Simulation summary

formula, symmetry, case, theory, remark, result
CoNbO4, C2/m, "(100) surface, 11.5 Å film", DFT (PBEsol), -, ionization potential (IP) 6.83 eV
Ca2Ti2MnO8 (110), C2/m, 15.6 Å thick, DFT (PBEsol), -, ionization potential (IP) 5.38 eV
Ta2W2MoN5, P3m1, "neutral vacancy on the Ta sublattice (site 1 of 2), 40-atom supercell, elemental reference states", BLYP, doubtful: it includes the strain energy of another functional's geometry, formation energy -0.72 eV
MgAl2H8, -, "neutral vacancy on the Al sublattice in a sheet, 44 atoms per supercell", r2SCAN meta-GGA, -, cell spin magnetic moment 3 μ_B; largest atomic spin magnetic moment 0.685 μ_B